{"compound": "As_2O≡Ga• defect near the interface of Al2O3 on cation-ended In0.5Ga0.5As(001)", "system": "0.5 Å into the In0.5Ga0.5As from interface 2, the lower cation-terminated (001) face of In0.5Ga0.5As against Al2O3, total charge +1, reaction: Ga-H → bare Ga + H in a nearby bond", "method": "HISS", "remark": "one path at one site in one model; the bonds that change differ from those named; an end point may not be fully relaxed; not checked against measurements", "energy of the transition state relative to the neutral passivated site alone and a hole at the valence edge of In0.5Ga0.5As [eV]": 1.10}